First-principles data

Calculations on the aqueous [Ir(NH3)(H2O)5] complex with a net charge of +4 (doublet state, octahedral geometry) with ωB97M-V/SMD//B3LYP-D4 with no outer waters yield a Wiberg bond order from Ir to ammonia of 0.57, a lowest Wiberg bond order from Ir to water of 0.34 and a highest Wiberg bond order from Ir to water of 0.52.